Simulation summary

Ca3W2O9 (space group R-3c)
functional: HSE
remark: without LO-TO splitting
top optical phonon: 916 cm-1

WTa₈ (space group #139)
functional: r2SCAN+rVV10
shear modulus: 76 GPa
Young's modulus: 205 GPa